Calculated properties

Within r2SCAN, a defect pair of a silicon-on-carbon antisite defect and a carbon-on-silicon antisite defect in 4H-silicon carbide (4H polytype, charge 0, on the Si site with 4 C at 1.88 to 1.89 Å and the C site with 4 Si at 1.88 to 1.90 Å) (remark: such values missed their lab check) is found to have an initial-state C 1s binding-energy shift from the perfect crystal (one atom 0.9 Å from the defect's centre) of 2.47 eV and an initial-state C 1s binding-energy shift from the perfect crystal (mean over 3 atoms 2.1 Å from the defect's centre) of 0.83 eV.